Calculated properties

| Crystal | Symmetry | Case | Functional | Remark | Result |
|---|---|---|---|---|---|
| p(2×2) asymmetric-dimer reconstruction of clean Ge(100) | - | N atom (in C6H18HfN3; bonded to 2 C, and to Ge of the surface) of the adsorbed product of the step Hf(NMe2)3* → Hf(NMe2)2* + NMe2* (earlier: Hf(NMe2)4 dissociates at its bond to NMe2), surface coverage 0.78 nm⁻² | r2SCAN ΔSCF on r2SCAN+rVV10 geometries | its lab check passed, but had no case like this; the product may have lower forms | E$_B$(N 1s) (adsorbate-free surface E$_{vac}$ = 0, calibrated to one experimental line) 403.14 eV |
| wurtzite AlN | P6$_3$mc, no. 186 | $\mathrm{C_{N}}$-$\mathrm{Y_{Al}}$ complex, charge 0, spin 1/2, about C3v symmetry, nucleus: Y with 4 N at 2.16 to 2.98 Å and 1 C at 2.22 Å, part of the defect, 2.22 Å from the atom with the most spin | r2SCAN on HSE06 geometries | the isotropic part lacks core polarization | A$_{iso}$(⁸⁹Y) -136 MHz; Y-89 axial HFCC b (A∥ = a$_{iso}$ + 2b) -12.4 MHz |
| aqueous oxidation of the Ge-H bond of GeH2(GeH3)-H (a cluster model of germanium) by H2O2 with F⁻ | - | extra explicit H2O: 3, etchant: 1 M and preassociated, oxidation: single-step | ωB97M-V/C-PCM//B3LYP-D4 | this method missed its lab check | free energy of the pre-reaction complex with respect to the isolated reactants at 25 °C 38.0 kJ/mol; G$_{rel}$ of the product complex (25 °C, reference: infinitely separated reactants) -321.8 kJ/mol |
| substitutional Cl at the O site in a-InGaZnO with In:Ga:Zn = 4:1:1 | - | - | HISS | a learned potential made the glass; not checked against measurements; a lower hop is often missed; one hop doesn't show how mobile it is; the sites that gave a value needn't be typical | std. dev. over sites of the minimum single-hop Cl migration energy, charge state +1 0.69 eV |
| hydroxylated α-Al2O3(0001), with 15.3 bridging OH per nm² | - | N atom (in a molecule with no bond to the surface; bonded to H, C and Si; accepting an H bond from O) of intact adsorbed SiH2(NHtBu)2, coverage 0.73 per nm² | r2SCAN on r2SCAN+rVV10 geometries | - | Bader atomic charge q(N) in the electronic ground state -1.56 e; Bader charge on N in the core-hole state, including the charge of the hole -1.36 e; core-hole-induced increase in the adsorbate's Bader electron count (overestimates CT) 0.08 |
| rhombohedral BaTiO$_3$ | - | $\mathrm{Au_{Ba}}$ | DD-RSH-CAM | - | d$_{min}$(Au–O), q = +3 1.88 Å; Δr(Au) from the lattice site, q = +3 1.03 Å; d$_{min}$(Au–O), q = +2 2.04 Å; Δr(Au) from the lattice site, q = +2 0.97 Å; d$_{min}$(Au–O), q = +1 1.98 Å; Δr(Au) from the lattice site, q = +1 1.49 Å |
| amorphous InGaZnO4 with 6.9 OH per nm² | - | band of the torsion of CH3 bonded to C (mixed with the skeletal bend at N bonded to two C and Si; one mode per cell) at the reacting site before the step O-SiH2(NEt2)* + H2O → O-SiH2(OH)* + HNEt2 (earlier: SiH2(NEt2)2 binds at O-H and loses NEt2 as HNEt2), 1.2 nm² cell | DFT-PBEsol | not checked against measurements; one small patch, and a learned potential made the glass | integrated IR absorption intensity per cell, polarised along the surface normal 0.1 km/mol |
| outward diffusion of oxygen at the Mo/Si-terminated tetragonal MoSi$_2$(110) surface | - | 3 O adatoms per cell (5.6 nm⁻²), the most weakly bound one resurfacing from its preferred site at most 2.15 Å deep to its preferred surface site while the rest remain adsorbed | r2SCAN+rVV10 on rescaled rev-vdW-DF2 geometries | not checked against measurements; metastable, as a structure with another adatom moved lies lower; a lower minimum on the inner side makes the barrier from there higher; the saddle leads to a state with another adatom moved; not the effective barrier, as the route passes a lower minimum that would trap the atom | transition-state energy relative to the initial state, excluding zero-point energy 0.29 eV |